scalar-relativistic Hartree-Fock predicts that a pair of neutral Rb and Zr atoms in vacuum (lowest electronic state found, head-on collision, by centre-of-mass energy) (remark: not checked against measurements) has a distance of closest approach (at 1000 eV) of 0.640 Å and a distance of closest approach (at 3000 eV) of 0.4592 Å.
r2SCAN gives a fluorine dopant on an oxygen site next to a lithium dopant on a gallium site (FO–LiGa) in β-Ga2O3 (in its lowest form at each charge) (remark: not checked against measurements) a lowest principal value of the elastic dipole (positive if it expands the crystal) (charge -1, Fermi level at the valence band top) of 0.0 eV, a middle principal value of the elastic dipole (positive if it expands the crystal) (charge -1, Fermi level at the valence band top) of 0.5 eV and a highest principal value of the elastic dipole (positive if it expands the crystal) (charge -1, Fermi level at the valence band top) of 0.9 eV.
rev-vdW-DF2 gives SiClI3 adsorbed on the Si-terminated Mo3Si(110) surface (remark: this method missed its lab check on binding energies; some starts fell apart, so it may be short-lived) a harmonic free energy of adsorption at 10 Pa (200 °C) of -1.07 eV, a harmonic free energy of adsorption at 10 Pa (300 °C) of -0.80 eV and a harmonic free energy of adsorption at 10 Pa (400 °C) of -0.53 eV.
ωB97M-V/C-PCM//B3LYP-D4 predicts that the aqueous exchange reaction with reactants H3PO4 + Sn(OH)3(OGa(OH)2(H2O)) and products Sn(OH)3(OP(O)(OH)2) + Ga(OH)3(H2O) (undissociated molecules at 1 mol/L in pure water, no explicit solvent) (remark: checked against only a few measurements) has a Gibbs energy of reaction at 25 °C of 4.4 kJ/mol.
r2SCAN+rVV10//rev-vdW-DF2 gives CCHCHCHC(C)CHC adsorbed on Ru(0001) precovered with 3.9 O per nm² (1.02 nm² cell) (remark: the same calculation in rev-vdW-DF2 missed its lab check on clean surfaces) a formation energy (against CH4(g) and H2(g)) of 9.39 eV and a change in adsorption energy from the clean surface (positive if weaker) of 1.08 eV.
r2SCAN+rVV10 predicts that Ga-doped wurtzite Al0.67Sc0.33N with Ga on 25% of cation sites (stress-free, one quasi-random Al20Sc16Ga12N48 cell) has a mean Bader charge of Al of 2.49 e, a mean Bader charge of Ga of 1.64 e, a mean Bader charge of Sc of 1.89 e and a mean Bader charge of N of -2.08 e.
r2SCAN gives an In atom (bonded to 5 O; to 6 O without the defect; 2.44 Å from the defect) at an O vacancy holding one H (charge +1; as H on metal; the missing O was bonded to 3 In and 1 Ga; nearest metals Ga at 1.9 Å, In at 2.2 Å, In at 2.4 Å, In at 2.6 Å and Zn at 3.3 Å) in reduced-density amorphous InGaZnO4 (ρ = 5.53 g cm⁻³) (remark: not checked against measurements; a learned potential made the glass; includes a lasting rearrangement of the glass; without the cell's charged background, about 0.2 eV higher per unit of positive charge; with the core hole its sign may differ) an initial-state In 1s binding-energy shift (relative to its element's mean in the defect-free film) of -0.05 eV and an initial-state In 1s binding-energy shift (relative to the same atom without the defect) of -0.02 eV.
r2SCAN-D4//ωB97X-D3(BJ) predicts that the process PdOCl(g) + e⁻ → PdCl(g) + O⁺(g) + 2e⁻ (remark: not checked against measurements) has a thermochemical threshold energy at 0 K of 16.93 eV.
r2SCAN+rVV10 gives the removal of one surface atom as SiCl4(g) on Cl-exchanged β-Si3N4(0001) (initially 6.0 NH2 and 6.0 NH per nm², 6.0 NH2 per nm² replaced by Cl) (1.50 nm² cell) (remark: not checked against measurements; an upper bound) a removal energy (at the easiest site found, with any ligands taken from the surface) of 8.41 eV.
r2SCAN+rVV10//rev-vdW-DF2 predicts that Al(hfac) adsorbed on Rh(111) (hfac: hexafluoroacetylacetonate) (remark: the same calculation in rev-vdW-DF2 missed its lab check; the slab's lower magnetic state isn't used) has a formation energy (against Al(s), H2O(g), CH4(g), HF(g) and H2(g)) of 6.19 eV.
detailed balance with unit sticking on optB88-vdW//rev-vdW-DF2 predicts that Cl adatom on Hf/N-terminated HfN(100) (remark: the same calculation in rev-vdW-DF2 missed its lab check on binding energies; the program warned about an electronic state) has a log10 of the desorption rate constant in s⁻¹ (200 °C) of -37.0, a log10 of the desorption rate constant in s⁻¹ (300 °C) of -28.2 and a log10 of the desorption rate constant in s⁻¹ (400 °C) of -21.9.
LAK + Boltzmann transport with a constant mean free path predicts that GeNiTi in Pnma, no. 62 (r2SCAN structure, axes b < a < c) (remark: not checked against measurements) has a transverse orbital magnetoresistance Δρ/ρ (averaged over three axes, with field times mean free path at 100 T nm) of 3.3 %, a transverse orbital magnetoresistance Δρ/ρ (averaged over three axes, with field times mean free path at 1000 T nm) of 120 %, a longitudinal orbital magnetoresistance Δρ/ρ (averaged over three axes, with field times mean free path at 100 T nm) of 0.73 % and a longitudinal orbital magnetoresistance Δρ/ρ (averaged over three axes, with field times mean free path at 1000 T nm) of 12 %.
harmonic transition-state theory on r2SCAN+rVV10//rev-vdW-DF2 gives the elementary step SiClCH2CHCH2* → CH2CHCH2* + SiCl* on CoSi(100) with mixed Co/Si termination (remark: the same calculation in rev-vdW-DF2 missed its lab check on barriers; the slab's lower magnetic state isn't used) a log10 of the forward rate constant in s⁻¹ (200 °C) of 2.6, a log10 of the forward rate constant in s⁻¹ (300 °C) of 4.4, a log10 of the forward rate constant in s⁻¹ (400 °C) of 5.7 and a log10 of the backward rate constant in s⁻¹ (300 °C, per site at unit coverages) of 7.1.
transition-state theory on HSE06-D3(BJ)//r2SCAN+rVV10 gives tetraisopropoxohafnium adsorbed on amorphous WO3 with 4.1 OH per nm² (a model of tungsten's native oxide) (1.46 nm² cell) (remark: not checked against measurements; one patch of a glass that a learned potential made) a Arrhenius activation energy of molecular desorption (250 °C) of 1.81 eV, a log10 of the rate constant of molecular desorption in s⁻¹ (150 °C) of 1.5, a log10 of the rate constant of molecular desorption in s⁻¹ (250 °C) of 5.6, a log10 of the rate constant of molecular desorption in s⁻¹ (350 °C) of 8.4 and a log10 of the rate constant of molecular desorption in s⁻¹ (450 °C) of 10.4.
RPBE on r2SCAN geometries gives MoP in P-6m2 a formation energy of -0.63 eV/atom.
LDA gives a bilayer of α-In2Se3-type In2S3 (fourfold side up) on α-In2Se3-type In2S3 (fourfold side down) midway between AbBcA BaCcB and AbBcA CbAaC stacking (sites lettered from the bottom, anions in capitals, in an applied vertical field D/ε0, positive upward, atoms held fixed) (remark: not checked against measurements) an energy relative to AbBcA BaCcB stacking at -2 V/nm of 22.39 meV per unit cell, an energy relative to AbBcA BaCcB stacking at -1 V/nm of 22.56 meV per unit cell, an energy relative to AbBcA BaCcB stacking at -0.4 V/nm of 22.65 meV per unit cell, an energy relative to AbBcA BaCcB stacking at 0 V/nm of 22.70 meV per unit cell, an energy relative to AbBcA BaCcB stacking at 0.4 V/nm of 22.75 meV per unit cell and an energy relative to AbBcA BaCcB stacking at 1 V/nm of 22.81 meV per unit cell.
r2SCAN molecular dynamics predicts that one impact of a neutral 6.8 eV Xe atom on bare Pt(111) (incident at 45° from the normal, on a line that passes 0.44 Å from Pt at the top and 1.89 Å from Pt at the top, slab at 0 K) (remark: not checked against measurements; one trajectory, not a mean) has a kinetic energy of the reflected Xe of 3.54 eV, a share of its energy that the reflected Xe keeps of 52.1 %, an exit angle of the reflected Xe (from the normal) of 46 degrees and a scattering angle of the reflected Xe (from its incident direction) of 90 degrees.
r2SCAN gives O-deficient, Sm-doped monoclinic HfO2 (P21/c), 18.8% of cation sites holding Sm and 4.69% of O sites empty for charge neutrality (stress-free, one quasi-random Hf26Sm6O61 cell) (remark: not checked against measurements; the polar phase is strongly distorted) an energy relative to the polar Pca21 phase of -8.7 meV per formula unit.
HISS predicts that nitrogen on a lattice site (NSi) in Si (net spin 0 μB at charge +1 and 1 μB at charge 0) (remark: other motions may carry the capture; the carrier changes its orbital on the way; one vibration describes it poorly; such barriers missed their lab check, and real ones can be far lower) has a Marcus capture barrier (electron capture at charge +1) of 0.08 eV.
ωB97M-V//ωB97X-D3(BJ) predicts that gaseous NH (name: imidogen) has a change in the anion's energy on relaxing from the neutral's geometry of 0.00 eV.
ωB97X-D3(BJ) predicts that gaseous BrF4 (name: bromine tetrafluoride) has a Hirshfeld charge on the Br atom of 0.71 e, a Hirshfeld charge on each F atom of -0.18 e, a Hirshfeld spin population on the Br atom of 0.40 and a Hirshfeld spin population on each F atom of 0.15.
RPBE gives a molybdenum dopant on a titanium site (MoTi) in C54-Si2Ti (remark: not checked against measurements) a lowest principal value of the elastic dipole (positive if it expands the crystal) of -3.1 eV, a middle principal value of the elastic dipole (positive if it expands the crystal) of -2.6 eV and a highest principal value of the elastic dipole (positive if it expands the crystal) of -2.3 eV.
PBEsol gives B on P's site in zinc-blende InP in F-43m (charge -2) a distance from B to In (the 4 nearest In) of 2.26 Å and a stretching force constant between B and In (the 4 nearest In) of 7.3 eV/Å².
r2SCAN+rVV10 gives (diisopropylamino)silane adsorbed on a full inhibitor layer of aniline (bound by aniline → C6H6N* + ½ H2; 2.0 per nm²), less one molecule per cell, on bare W(110) (1.48 nm² cell) a shortest distance from the molecule's Si to the surface's W of 2.49 Å, a height of the precursor's Si above the undisturbed layer's top heavy atom of -0.5 Å and a net Bader charge of the adsorbed molecule of -0.79 e.
r2SCAN+rVV10 predicts that Gd-doped wurtzite Al0.83Sc0.17N with Gd on 16.7% of cation sites (stress-free, one quasi-random Al32Sc8Gd8N48 cell, single domain) (remark: this method missed its lab check) has a piezoelectric constant d33 of 15.7 pm/V, a piezoelectric constant d31 of -6.4 pm/V, a piezoelectric constant d15 of -4.3 pm/V and a piezoelectric constant d33,f of a clamped film (along c) of 8.91 pm/V.
r2SCAN+rVV10 gives SiH(NMe2)3 adsorbed on bare NiAl(110) (coverage 1.08 per nm², intact) (remark: at best metastable, as a reacted form is lower in r2SCAN+rVV10) a deformation energy of the surface of 0.22 eV, a deformation energy of the adsorbate of 0.75 eV, an interaction energy of the deformed adsorbate and surface of -2.04 eV and a nonlocal dispersion term of the adsorption energy of -0.73 eV.
ωB97M-V//ωB97X-D3(BJ) gives SiCl(NCO)⁺ → NCO⁺ + SiCl (gas phase) (remark: not checked against measurements) a dissociation energy at 0 K of 7.08 eV.
rev-vdW-DF2//r2SCAN+rVV10 predicts that the reaction O-H* + Ru(EtCp)(NC4H4) → O-Ru(NC4H4)* + EtCpH (Ru(EtCp)(NC4H4) = (ethylcyclopentadienyl)(pyrrolyl)ruthenium) on amorphous SiO2 with 4.1 OH per nm² (1.45 nm² cell) (remark: r2SCAN+rVV10 missed its lab check on barriers; a lower path may exist; one patch of a glass that a learned potential made; the reference surface relaxed to a lower form; the slab has a lower form) has a transition-state energy (relative to the separated reactants) of 0.40 eV.
HSE06 on r2SCAN+rVV10 geometries predicts that ZrO2 in the tetragonal P42/nmc structure with Sc replacing 6.25% of the cations, charge-balanced by vacancies on 1.56% of the O sites (clamped to the polar phase's (001) plane at -1% biaxial strain, in its own lowest orientation, one quasi-random Zr30Sc2O63 cell) (remark: the same calculation in r2SCAN+rVV10 missed its lab check) has an energy relative to the polar Pca21 film of 16.3 meV per formula unit.
RPBE//rev-vdW-DF2 gives an adlayer of NH on Si-terminated TaSi2(10-12) (1.53 nm² cell) (remark: not checked against measurements) a mean formation energy per adsorbate (0.7 per nm², against NH3(g) and H2(g)) of -0.60 eV.
r2SCAN+rVV10 on rescaled rev-vdW-DF2 geometries predicts that S in place of one Ni atom in the top plane of the Ni-terminated δ-Ni2Si(100) surface (axes b < a < c, S relaxes off the site) (remark: the same calculation in rev-vdW-DF2 missed its lab check on pure metals; the clean slab may be magnetic; run without spin, though it may be magnetic; metastable, as the impurity lies lower away from the site) has a substitution energy (S taken from gaseous H2S minus H2, Ni returned to ferromagnetic solid Ni) of -0.87 eV.
ωB97M-V//ωB97X-D3(BJ) gives the gas-phase dissociation TaF5(OH2)⁺ (rearranged) → TaF5⁺ + H2O (remark: not checked against measurements) a dissociation energy at 0 K of 2.40 eV.